Computed values

zincblende MgTe, +2.4% biaxial strain in the (001) plane, other dimensions held
functional: DFT (r2SCAN)
energy relative to the unstrained structure: 9.784 meV atom⁻¹
average in-plane stress (σ$_{xx}$ + σ$_{yy}$)/2 (tensile > 0): 1.807 GPa

Mg1 O1 (No. 225), +0.5% uniaxial strain along [111]
functional: PET-OMat-S (machine-learned potential)
energy relative to the unstrained structure: 0.251 meV atom⁻¹
applied uniaxial stress (σ > 0 for tension): 1.636 GPa

Al2 In1 N3 (No. 44), +0.5% biaxial strain in the (010) plane
functional: PET-MAD-S 1.6 (machine-learned potential)
energy relative to the unstrained structure: 0.777 meV atom⁻¹
average in-plane stress (σ$_{xx}$ + σ$_{yy}$)/2 (tensile > 0): 2.019 GPa

Ca$_4$As$_2$BrI (R-3m), +4.5% shear strain between [11-20] and [1-100]
functional: DFT (r2SCAN)
energy relative to the unstrained structure: 4.856 meV atom⁻¹
τ: 1.165 GPa

Bi1 Na2 O6 Ta1 (No. 146), +0.8% biaxial strain in the (0001) plane
functional: DFT-PBEsol
energy relative to the unstrained structure: 1.108 meV atom⁻¹
average in-plane stress (σ$_{xx}$ + σ$_{yy}$)/2 (tensile > 0): 1.847 GPa

ordered Mg$_{0.25}$Zn$_{0.75}$Se$_{0.5}$Te$_{0.5}$ (No. 156), -3.6% biaxial strain in the (0001) plane
functional: SevenNet-0 (machine-learned potential)
energy relative to the unstrained structure: 18.67 meV atom⁻¹
average in-plane stress (σ$_{xx}$ + σ$_{yy}$)/2 (tensile > 0): -3.097 GPa

2H-CuAlO$_{2}$ (No. 194), -4.5% uniaxial strain along [1-100], other dimensions held
functional: rigid-ion Morse (force field)
energy relative to the unstrained structure: -5.462 meV atom⁻¹
applied uniaxial stress (σ > 0 for tension): -10.36 GPa

cubic spinel ZnGa$_{2}$O$_{4}$, -1.5% uniaxial strain along [111], other dimensions held
functional: DFT (r2SCAN)
energy relative to the unstrained structure: 2.619 meV atom⁻¹
applied uniaxial stress (σ > 0 for tension): -5.462 GPa

Be1 H1 Sb1 Sr1 (No. 156), -3% uniaxial strain along [0001]
functional: DFT (LDA)
energy relative to the unstrained structure: 3.882 meV atom⁻¹
applied uniaxial stress (σ > 0 for tension): -2.326 GPa

ordered CdSn$_{0.5}$Si$_{0.5}$P$_{2}$ (No. 82), +2.4% biaxial strain in the (110) plane
functional: PET-OMat-S (machine-learned potential)
energy relative to the unstrained structure: 10.36 meV atom⁻¹
average in-plane stress (σ$_{xx}$ + σ$_{yy}$)/2 (tensile > 0): 2.829 GPa

hexagonal La$_{2}$O$_{3}$, -0.75% uniaxial strain along [1-100]
functional: DFT (r2SCAN)
energy relative to the unstrained structure: 0.264 meV atom⁻¹
applied uniaxial stress (σ > 0 for tension): -0.683 GPa

S2 Se4 Sn1 Zr2 (No. 156), +2.4% uniaxial strain along [11-20], other dimensions held
functional: rVV10
energy relative to the unstrained structure: 4.752 meV atom⁻¹
applied uniaxial stress (σ > 0 for tension): 2.438 GPa

ordered Sc$_{0.5}$Al$_{0.5}$N (No. 166), -2.4% uniaxial strain along [11-20]
functional: SCAN+rVV10
energy relative to the unstrained structure: 7.902 meV atom⁻¹
applied uniaxial stress (σ > 0 for tension): -10.72 GPa

ordered Ga$_{0.75}$Al$_{0.25}$As$_{0.5}$Sb$_{0.5}$ (No. 25), +0.8% biaxial strain in the (100) plane
functional: DFT (LDA)
energy relative to the unstrained structure: 1.254 meV atom⁻¹
average in-plane stress (σ$_{xx}$ + σ$_{yy}$)/2 (tensile > 0): 1.010 GPa

Br5 I1 Li2 Te1 (No. 8), -1% uniaxial strain along [100]
functional: PET-OMat-S+D3(BJ) (machine-learned potential)
energy relative to the unstrained structure: 0.325 meV atom⁻¹
applied uniaxial stress (σ > 0 for tension): -0.353 GPa

Ba1 Li2 O4 Ti1 (No. 121), +1.5% uniaxial strain along [001]
functional: DFT-PBEsol
energy relative to the unstrained structure: 0.821 meV atom⁻¹
applied uniaxial stress (σ > 0 for tension): 1.311 GPa

Sn2Ge2Se3Te (Pm), +4.5% uniaxial strain along [010], other dimensions held
functional: r²SCAN+rVV10
energy relative to the unstrained structure: 11.68 meV atom⁻¹
applied uniaxial stress (σ > 0 for tension): 2.934 GPa

Ge1 Si2 (No. 156), +2.4% uniaxial strain along [0001], other dimensions held
functional: DFT (r2SCAN)
energy relative to the unstrained structure: 6.918 meV atom⁻¹
applied uniaxial stress (σ > 0 for tension): 4.434 GPa

K1 La1 Rb1 Te4 Y1 (No. 10), +1.6% biaxial strain in the (001) plane
functional: DFT (r2SCAN)
energy relative to the unstrained structure: 3.411 meV atom⁻¹
average in-plane stress (σ$_{xx}$ + σ$_{yy}$)/2 (tensile > 0): 0.868 GPa

Br3 Cs1 Pb1 (No. 140), +1.6% biaxial strain in the (110) plane, other dimensions held
functional: DFT (LDA)
energy relative to the unstrained structure: 3.734 meV atom⁻¹
average in-plane stress (σ$_{xx}$ + σ$_{yy}$)/2 (tensile > 0): 0.976 GPa

MgRh5 (P-62m), +2% biaxial strain in the (0001) plane, other dimensions held
functional: MACE-MPA-0 (machine-learned potential)
energy relative to the unstrained structure: 14.78 meV atom⁻¹
average in-plane stress (σ$_{xx}$ + σ$_{yy}$)/2 (tensile > 0): 7.668 GPa

Mg2 Pb3 S3 Se2 (No. 166), -2% biaxial strain in the (10-10) plane
functional: MACE-MPA-0 (machine-learned potential)
energy relative to the unstrained structure: 5.374 meV atom⁻¹
average in-plane stress (σ$_{xx}$ + σ$_{yy}$)/2 (tensile > 0): -1.773 GPa

10H-SiC (No. 156), -0.5% biaxial strain in the (10-10) plane
functional: MEAM (force field)
energy relative to the unstrained structure: 0.791 meV atom⁻¹
average in-plane stress (σ$_{xx}$ + σ$_{yy}$)/2 (tensile > 0): -2.460 GPa

ordered Al$_{0.5}$Ga$_{0.5}$SbO$_{4}$ (No. 3), -1% biaxial strain in the (001) plane
functional: DFT-PBEsol
energy relative to the unstrained structure: 2.423 meV atom⁻¹
average in-plane stress (σ$_{xx}$ + σ$_{yy}$)/2 (tensile > 0): -3.810 GPa

rock-salt BaO (Fm-3m), -1% biaxial strain in the (001) plane
functional: PET-OMat-S (machine-learned potential)
energy relative to the unstrained structure: 1.962 meV atom⁻¹
average in-plane stress (σ$_{xx}$ + σ$_{yy}$)/2 (tensile > 0): -1.471 GPa

tungstenite (WS$_{2}$) (No. 194), +2.25% uniaxial strain along [11-20]
functional: vdW-DF-cx
energy relative to the unstrained structure: 6.149 meV atom⁻¹
applied uniaxial stress (σ > 0 for tension): 4.868 GPa

L12 TaRh$_{3}$ (No. 221), +2.4% uniaxial strain along [001], other dimensions held
functional: PET-OMAD-S (machine-learned potential)
energy relative to the unstrained structure: 10.12 meV atom⁻¹
applied uniaxial stress (σ > 0 for tension): 9.412 GPa

Pd2 Ta1 (No. 71), -0.75% biaxial strain in the (100) plane
functional: SevenNet-l3i5 (machine-learned potential)
energy relative to the unstrained structure: 1.078 meV atom⁻¹
average in-plane stress (σ$_{xx}$ + σ$_{yy}$)/2 (tensile > 0): -1.433 GPa

Hf2TiPt9 (P-3m1), -2.25% biaxial strain in the (0001) plane, other dimensions held
functional: PET-OMAD-S (machine-learned potential)
energy relative to the unstrained structure: 30.09 meV atom⁻¹
average in-plane stress (σ$_{xx}$ + σ$_{yy}$)/2 (tensile > 0): -14.96 GPa

rhombohedral KNbO$_{3}$ (No. 160), +1.5% uniaxial strain along [1-100], other dimensions held
functional: DFT (r2SCAN)
energy relative to the unstrained structure: 2.035 meV atom⁻¹
applied uniaxial stress (σ > 0 for tension): 3.273 GPa

Ca1 Cs1 P1 (No. 129), -1% biaxial strain in the (001) plane
functional: PET-OMat-S (machine-learned potential)
energy relative to the unstrained structure: 0.976 meV atom⁻¹
average in-plane stress (σ$_{xx}$ + σ$_{yy}$)/2 (tensile > 0): -0.434 GPa

fluorite-type PtAl$_{2}$, +1.12% shear strain between [001] and [110]
functional: MEAM (force field)
energy relative to the unstrained structure: 0.667 meV atom⁻¹
τ: 1.083 GPa